Computed values

compound  symmetry  case  functional  remark  result
Ta2N (ditantalum nitride)  P-31m  structure optimized with r2SCAN  LAK + Boltzmann transport with a constant mean free path  the same calculation in r2SCAN missed its lab check; so anisotropic that a polycrystal's value can lie far from the mean  ordinary weak-field Hall coefficient at 295 K (negative if electron-like) (field along a) -0.381 ×10⁻¹⁰ m³/C; ordinary weak-field Hall coefficient at 295 K (negative if electron-like) (field along c) 1.00 ×10⁻¹⁰ m³/C; ordinary weak-field Hall coefficient at 295 K (negative if electron-like) (averaged over directions) 0.080 ×10⁻¹⁰ m³/C
Zr5AgSb3  P63/mcm  structure optimized with r2SCAN  LAK + Boltzmann transport with a constant mean free path  the same calculation in r2SCAN missed its lab check; so anisotropic that a polycrystal's value can lie far from the mean  ordinary weak-field Hall coefficient at 295 K (negative if electron-like) (field along a) -1.39 ×10⁻¹⁰ m³/C; ordinary weak-field Hall coefficient at 295 K (negative if electron-like) (field along c) -29.5 ×10⁻¹⁰ m³/C; ordinary weak-field Hall coefficient at 295 K (negative if electron-like) (averaged over directions) -10.8 ×10⁻¹⁰ m³/C
Au  Fm-3m  r2SCAN structure  HSE06 + Boltzmann transport with a constant mean free path  the same calculation in r2SCAN missed its lab check  ordinary weak-field Hall coefficient at 295 K (negative if electron-like) -0.663 ×10⁻¹⁰ m³/C
Ca2InN  Cmcm  r2SCAN-relaxed structure, a < c < b  PBEsol + Boltzmann transport with a constant mean free path  the same calculation in r2SCAN missed its lab check; so anisotropic that a polycrystal's value can lie far from the mean; numerically unsure, as it hardly conducts in one direction  ordinary weak-field Hall coefficient at 295 K (negative if electron-like) (field along a) 7.00 ×10⁻¹⁰ m³/C; ordinary weak-field Hall coefficient at 295 K (negative if electron-like) (field along b) 6.19 ×10⁻¹⁰ m³/C; ordinary weak-field Hall coefficient at 295 K (negative if electron-like) (field along c) 12.5 ×10⁻¹⁰ m³/C; ordinary weak-field Hall coefficient at 295 K (negative if electron-like) (averaged over directions) 8.57 ×10⁻¹⁰ m³/C
YRuSi  Pnma  r2SCAN-optimized geometry with lattice parameters b < a < c  r2SCAN+SOC + Boltzmann transport with a constant relaxation time  the same calculation in r2SCAN missed its lab check on Hall coefficients for a constant mean free path; so anisotropic that a polycrystal's value can lie far from the mean  ordinary weak-field Hall coefficient at 295 K (negative if electron-like) (field along a) 1.01 ×10⁻¹⁰ m³/C; ordinary weak-field Hall coefficient at 295 K (negative if electron-like) (field along b) 9.11 ×10⁻¹⁰ m³/C; ordinary weak-field Hall coefficient at 295 K (negative if electron-like) (field along c) 4.04 ×10⁻¹⁰ m³/C; ordinary weak-field Hall coefficient at 295 K (negative if electron-like) (averaged over directions) 4.72 ×10⁻¹⁰ m³/C
LiRh3  Imm2  r2SCAN-relaxed structure, a < c < b  r2SCAN + Boltzmann transport with a constant relaxation time  this method missed its lab check on Hall coefficients for a constant mean free path; so anisotropic that a polycrystal's value can lie far from the mean  ordinary weak-field Hall coefficient at 295 K (negative if electron-like) (field along a) 0.641 ×10⁻¹⁰ m³/C; ordinary weak-field Hall coefficient at 295 K (negative if electron-like) (field along b) 0.892 ×10⁻¹⁰ m³/C; ordinary weak-field Hall coefficient at 295 K (negative if electron-like) (field along c) 1.25 ×10⁻¹⁰ m³/C; ordinary weak-field Hall coefficient at 295 K (negative if electron-like) (averaged over directions) 0.927 ×10⁻¹⁰ m³/C
LuCoGa5  P4/mmm  structure optimized with r2SCAN  r2SCAN+SOC + Boltzmann transport with a constant relaxation time  the same calculation in r2SCAN missed its lab check on Hall coefficients for a constant mean free path; the mean Hall coefficient's sign depends on the scattering that is assumed  ordinary weak-field Hall coefficient at 295 K (negative if electron-like) (field along a) 1.12 ×10⁻¹⁰ m³/C; ordinary weak-field Hall coefficient at 295 K (negative if electron-like) (field along c) -2.86 ×10⁻¹⁰ m³/C; ordinary weak-field Hall coefficient at 295 K (negative if electron-like) (averaged over directions) -0.208 ×10⁻¹⁰ m³/C
Pd5B2  C2/c  r²SCAN geometry, b < c < a setting  HSE06 + Boltzmann transport with a constant mean free path  the same calculation in r2SCAN missed its lab check; a component's sign depends on the scattering that is assumed  ordinary weak-field Hall coefficient at 295 K (negative if electron-like) (averaged over directions) 1.02 ×10⁻¹⁰ m³/C
L12 TiRh3  -  structure optimized with r2SCAN  HSE06 + Boltzmann transport with a constant mean free path  the same calculation in r2SCAN missed its lab check  ordinary weak-field Hall coefficient at 295 K (negative if electron-like) 1.68 ×10⁻¹⁰ m³/C
Lu3Ni7B2  P63/mmc  structure optimized with r2SCAN  LAK + Boltzmann transport with a constant relaxation time  the same calculation in r2SCAN missed its lab check on Hall coefficients for a constant mean free path  ordinary weak-field Hall coefficient at 295 K (negative if electron-like) (field along a) -3.40 ×10⁻¹⁰ m³/C; ordinary weak-field Hall coefficient at 295 K (negative if electron-like) (field along c) 0.019 ×10⁻¹⁰ m³/C; ordinary weak-field Hall coefficient at 295 K (negative if electron-like) (averaged over directions) -2.26 ×10⁻¹⁰ m³/C
MoSi2-type Ti2Pd  I4/mmm  -  RPBE + Boltzmann transport with electron-phonon scattering  the same calculation in r2SCAN missed its lab check on Hall coefficients for a constant mean free path  ordinary weak-field Hall coefficient at 295 K (negative if electron-like) (field along a) 1.14 ×10⁻¹⁰ m³/C; ordinary weak-field Hall coefficient at 295 K (negative if electron-like) (field along c) -1.48 ×10⁻¹⁰ m³/C; ordinary weak-field Hall coefficient at 295 K (negative if electron-like) (averaged over directions) 0.267 ×10⁻¹⁰ m³/C; phonon-limited Hall mobility at 295 K (from the means over directions) 1.6 cm²/(V s)
Hg2AsF6  C2/m  r2SCAN-relaxed structure, a < c < b  r2SCAN + Boltzmann transport with a constant mean free path  this method missed its lab check; without dispersion, so weakly bound layers or chains may lie too far apart; so anisotropic that a polycrystal's value can lie far from the mean; numerically unsure, as it hardly conducts in one direction  ordinary weak-field Hall coefficient at 295 K (negative if electron-like) (averaged over directions) 25.6 ×10⁻¹⁰ m³/C
LuNiGa4  Cmcm  r2SCAN-relaxed structure, a < c < b  r2SCAN+SOC + Boltzmann transport with a constant mean free path  the same calculation in r2SCAN missed its lab check; so anisotropic that a polycrystal's value can lie far from the mean  ordinary weak-field Hall coefficient at 295 K (negative if electron-like) (field along a) 1.12 ×10⁻¹⁰ m³/C; ordinary weak-field Hall coefficient at 295 K (negative if electron-like) (field along b) 3.23 ×10⁻¹⁰ m³/C; ordinary weak-field Hall coefficient at 295 K (negative if electron-like) (field along c) 2.55 ×10⁻¹⁰ m³/C; ordinary weak-field Hall coefficient at 295 K (negative if electron-like) (averaged over directions) 2.30 ×10⁻¹⁰ m³/C
CaMgPb  Pnma  r2SCAN structure, axes b < a < c  r2SCAN + Boltzmann transport with a constant relaxation time  this method missed its lab check on Hall coefficients for a constant mean free path; its Fermi surface is small, so slight doping could change this greatly  ordinary weak-field Hall coefficient at 295 K (negative if electron-like) (field along a) -97.0 ×10⁻¹⁰ m³/C; ordinary weak-field Hall coefficient at 295 K (negative if electron-like) (field along b) 688 ×10⁻¹⁰ m³/C; ordinary weak-field Hall coefficient at 295 K (negative if electron-like) (field along c) 601 ×10⁻¹⁰ m³/C; ordinary weak-field Hall coefficient at 295 K (negative if electron-like) (averaged over directions) 397 ×10⁻¹⁰ m³/C
Y2Ru3Ge5  Ibam  r2SCAN structure, axes c < a < b  r2SCAN + Boltzmann transport with a constant relaxation time  this method missed its lab check on Hall coefficients for a constant mean free path; the mean Hall coefficient's sign depends on the scattering that is assumed; so anisotropic that a polycrystal's value can lie far from the mean  ordinary weak-field Hall coefficient at 295 K (negative if electron-like) (field along a) -1.29 ×10⁻¹⁰ m³/C; ordinary weak-field Hall coefficient at 295 K (negative if electron-like) (field along b) 12.6 ×10⁻¹⁰ m³/C; ordinary weak-field Hall coefficient at 295 K (negative if electron-like) (field along c) 11.5 ×10⁻¹⁰ m³/C; ordinary weak-field Hall coefficient at 295 K (negative if electron-like) (averaged over directions) 7.61 ×10⁻¹⁰ m³/C
ScCuSi  Pnma  r2SCAN-optimized geometry with lattice parameters b < a < c  LAK + Boltzmann transport with a constant mean free path  the same calculation in r2SCAN missed its lab check  ordinary weak-field Hall coefficient at 295 K (negative if electron-like) (field along a) 4.82 ×10⁻¹⁰ m³/C; ordinary weak-field Hall coefficient at 295 K (negative if electron-like) (field along b) -2.00 ×10⁻¹⁰ m³/C; ordinary weak-field Hall coefficient at 295 K (negative if electron-like) (field along c) 14.8 ×10⁻¹⁰ m³/C; ordinary weak-field Hall coefficient at 295 K (negative if electron-like) (averaged over directions) 5.89 ×10⁻¹⁰ m³/C
NaHg2  P6/mmm  structure optimized with r2SCAN  LAK + Boltzmann transport with a constant relaxation time  the same calculation in r2SCAN missed its lab check on Hall coefficients for a constant mean free path; the lattice has imaginary phonons at 295 K in one or more functionals; a component's sign depends on the scattering that is assumed  ordinary weak-field Hall coefficient at 295 K (negative if electron-like) (field along a) -0.933 ×10⁻¹⁰ m³/C; ordinary weak-field Hall coefficient at 295 K (negative if electron-like) (field along c) -0.910 ×10⁻¹⁰ m³/C; ordinary weak-field Hall coefficient at 295 K (negative if electron-like) (averaged over directions) -0.925 ×10⁻¹⁰ m³/C
La3Ni4Si4  Immm  r2SCAN-optimized geometry with lattice parameters a < b < c  HSE06 + Boltzmann transport with a constant mean free path  the same calculation in r2SCAN missed its lab check; a component's sign depends on the scattering that is assumed  ordinary weak-field Hall coefficient at 295 K (negative if electron-like) (field along a) 2.05 ×10⁻¹⁰ m³/C; ordinary weak-field Hall coefficient at 295 K (negative if electron-like) (field along b) 4.30 ×10⁻¹⁰ m³/C; ordinary weak-field Hall coefficient at 295 K (negative if electron-like) (field along c) 0.790 ×10⁻¹⁰ m³/C; ordinary weak-field Hall coefficient at 295 K (negative if electron-like) (averaged over directions) 2.38 ×10⁻¹⁰ m³/C
Pd3Bi2S2  I213  structure optimized with r2SCAN  r2SCAN + Boltzmann transport with a constant mean free path  this method missed its lab check  ordinary weak-field Hall coefficient at 295 K (negative if electron-like) 4.84 ×10⁻¹⁰ m³/C
Ba2Cu3P4  Ibam  r2SCAN-optimized geometry with lattice parameters c < a < b  r2SCAN + Boltzmann transport with a constant relaxation time  this method missed its lab check on Hall coefficients for a constant mean free path  ordinary weak-field Hall coefficient at 295 K (negative if electron-like) (field along a) 7.58 ×10⁻¹⁰ m³/C; ordinary weak-field Hall coefficient at 295 K (negative if electron-like) (field along b) 10.2 ×10⁻¹⁰ m³/C; ordinary weak-field Hall coefficient at 295 K (negative if electron-like) (field along c) 10.4 ×10⁻¹⁰ m³/C; ordinary weak-field Hall coefficient at 295 K (negative if electron-like) (averaged over directions) 9.38 ×10⁻¹⁰ m³/C
SrAg2Ge2  I4/mmm  r2SCAN structure  PBEsol + Boltzmann transport with a constant relaxation time  the same calculation in r2SCAN missed its lab check on Hall coefficients for a constant mean free path; a component's sign depends on the scattering that is assumed  ordinary weak-field Hall coefficient at 295 K (negative if electron-like) (field along a) -0.433 ×10⁻¹⁰ m³/C; ordinary weak-field Hall coefficient at 295 K (negative if electron-like) (field along c) -0.775 ×10⁻¹⁰ m³/C; ordinary weak-field Hall coefficient at 295 K (negative if electron-like) (averaged over directions) -0.547 ×10⁻¹⁰ m³/C
IrPdB  Fdd2  r2SCAN-optimized geometry with lattice parameters c < a < b  r2SCAN + Boltzmann transport with a constant mean free path  this method missed its lab check; the bands' parts of the mean Hall coefficient nearly cancel, so unequal scattering could change even its sign  ordinary weak-field Hall coefficient at 295 K (negative if electron-like) (field along a) -4.86 ×10⁻¹⁰ m³/C; ordinary weak-field Hall coefficient at 295 K (negative if electron-like) (field along b) -0.982 ×10⁻¹⁰ m³/C; ordinary weak-field Hall coefficient at 295 K (negative if electron-like) (field along c) 1.17 ×10⁻¹⁰ m³/C; ordinary weak-field Hall coefficient at 295 K (negative if electron-like) (averaged over directions) -1.56 ×10⁻¹⁰ m³/C
ScAlGe  Cmcm  r2SCAN-relaxed structure, a < c < b  LAK + Boltzmann transport with a constant relaxation time  the same calculation in r2SCAN missed its lab check on Hall coefficients for a constant mean free path; a component's sign depends on the scattering that is assumed  ordinary weak-field Hall coefficient at 295 K (negative if electron-like) (field along a) -0.209 ×10⁻¹⁰ m³/C; ordinary weak-field Hall coefficient at 295 K (negative if electron-like) (field along b) -2.94 ×10⁻¹⁰ m³/C; ordinary weak-field Hall coefficient at 295 K (negative if electron-like) (field along c) 6.70 ×10⁻¹⁰ m³/C; ordinary weak-field Hall coefficient at 295 K (negative if electron-like) (averaged over directions) 1.18 ×10⁻¹⁰ m³/C
TaCr2  P63/mmc  structure optimized with r2SCAN  r2SCAN + Boltzmann transport with a constant relaxation time  this method missed its lab check on Hall coefficients for a constant mean free path; the mean Hall coefficient's sign depends on the scattering that is assumed  ordinary weak-field Hall coefficient at 295 K (negative if electron-like) (field along a) 0.214 ×10⁻¹⁰ m³/C; ordinary weak-field Hall coefficient at 295 K (negative if electron-like) (field along c) 4.94 ×10⁻¹⁰ m³/C; ordinary weak-field Hall coefficient at 295 K (negative if electron-like) (averaged over directions) 1.79 ×10⁻¹⁰ m³/C
LaCuPb  P63/mmc  structure optimized with r2SCAN  PBEsol + Boltzmann transport with a constant mean free path  the same calculation in r2SCAN missed its lab check; the mean Hall coefficient's sign depends on the scattering that is assumed; so anisotropic that a polycrystal's value can lie far from the mean  ordinary weak-field Hall coefficient at 295 K (negative if electron-like) (field along a) -5.95 ×10⁻¹⁰ m³/C; ordinary weak-field Hall coefficient at 295 K (negative if electron-like) (field along c) -0.082 ×10⁻¹⁰ m³/C; ordinary weak-field Hall coefficient at 295 K (negative if electron-like) (averaged over directions) -4.00 ×10⁻¹⁰ m³/C
Nb5GaSn2  I4/mcm  r2SCAN structure  PBEsol + Boltzmann transport with a constant relaxation time  the same calculation in r2SCAN missed its lab check on Hall coefficients for a constant mean free path  ordinary weak-field Hall coefficient at 295 K (negative if electron-like) (field along a) 1.61 ×10⁻¹⁰ m³/C; ordinary weak-field Hall coefficient at 295 K (negative if electron-like) (field along c) -17.9 ×10⁻¹⁰ m³/C; ordinary weak-field Hall coefficient at 295 K (negative if electron-like) (averaged over directions) -4.89 ×10⁻¹⁰ m³/C
rock salt lanthanum bismuthide  -  structure optimized with r2SCAN  r2SCAN+SOC + Boltzmann transport with a constant mean free path  the same calculation in r2SCAN missed its lab check; without dispersion, so weakly bound layers or chains may lie too far apart; the mean Hall coefficient's sign depends on the scattering that is assumed  ordinary weak-field Hall coefficient at 295 K (negative if electron-like) -31.9 ×10⁻¹⁰ m³/C
ZrNiBi  F-43m  -  r2SCAN + Boltzmann transport with electron-phonon scattering  this method missed its lab check on Hall coefficients for a constant mean free path  ordinary weak-field Hall coefficient at 295 K (negative if electron-like) -2.92 ×10⁻¹⁰ m³/C; phonon-limited Hall mobility at 295 K 5.5 cm²/(V s)
IrGa2  Cmcm  r2SCAN-relaxed structure, a < c < b  LAK + Boltzmann transport with a constant relaxation time  the same calculation in r2SCAN missed its lab check on Hall coefficients for a constant mean free path; the mean Hall coefficient's sign depends on the scattering that is assumed; so anisotropic that a polycrystal's value can lie far from the mean  ordinary weak-field Hall coefficient at 295 K (negative if electron-like) (field along a) -6.77 ×10⁻¹⁰ m³/C; ordinary weak-field Hall coefficient at 295 K (negative if electron-like) (field along b) 3.11 ×10⁻¹⁰ m³/C; ordinary weak-field Hall coefficient at 295 K (negative if electron-like) (field along c) 2.93 ×10⁻¹⁰ m³/C; ordinary weak-field Hall coefficient at 295 K (negative if electron-like) (averaged over directions) -0.245 ×10⁻¹⁰ m³/C
Rh3Pb2Se2  R-3m  r2SCAN structure  r2SCAN + Boltzmann transport with a constant mean free path  this method missed its lab check; the mean Hall coefficient's sign depends on the scattering that is assumed  ordinary weak-field Hall coefficient at 295 K (negative if electron-like) (field along a) -2.75 ×10⁻¹⁰ m³/C; ordinary weak-field Hall coefficient at 295 K (negative if electron-like) (field along c) 0.278 ×10⁻¹⁰ m³/C; ordinary weak-field Hall coefficient at 295 K (negative if electron-like) (averaged over directions) -1.74 ×10⁻¹⁰ m³/C
orthorhombic copper monotelluride  -  r2SCAN-optimized geometry with lattice parameters a < b < c  HSE06 + Boltzmann transport with a constant relaxation time  the same calculation in r2SCAN missed its lab check on Hall coefficients for a constant mean free path; without dispersion, so weakly bound layers or chains may lie too far apart; the lattice has imaginary phonons at 295 K in one or more functionals; so anisotropic that a polycrystal's value can lie far from the mean; numerically unsure, as it hardly conducts in one direction  ordinary weak-field Hall coefficient at 295 K (negative if electron-like) (field along a) -0.917 ×10⁻¹⁰ m³/C; ordinary weak-field Hall coefficient at 295 K (negative if electron-like) (field along b) -3.65 ×10⁻¹⁰ m³/C; ordinary weak-field Hall coefficient at 295 K (negative if electron-like) (field along c) 1.11 ×10⁻¹⁰ m³/C; ordinary weak-field Hall coefficient at 295 K (negative if electron-like) (averaged over directions) -1.15 ×10⁻¹⁰ m³/C
BaAg5  P6/mmm  structure optimized with r2SCAN  r2SCAN + Boltzmann transport with a constant mean free path  this method missed its lab check; a component's sign depends on the scattering that is assumed; so anisotropic that a polycrystal's value can lie far from the mean  ordinary weak-field Hall coefficient at 295 K (negative if electron-like) (field along a) -1.32 ×10⁻¹⁰ m³/C; ordinary weak-field Hall coefficient at 295 K (negative if electron-like) (field along c) -6.54 ×10⁻¹⁰ m³/C; ordinary weak-field Hall coefficient at 295 K (negative if electron-like) (averaged over directions) -3.06 ×10⁻¹⁰ m³/C